DFT results

Q: What does HSE06 give for Al5N2As3 (R3m, No. 160)?
A: The computed electronic band gap is 0.00 eV.

Task: estimate the HSE06 result for ScPdBi (F-43m, No. 216) (lattice fixed to that of LaPdBi).
Answer: computed electronic band gap 0.00 eV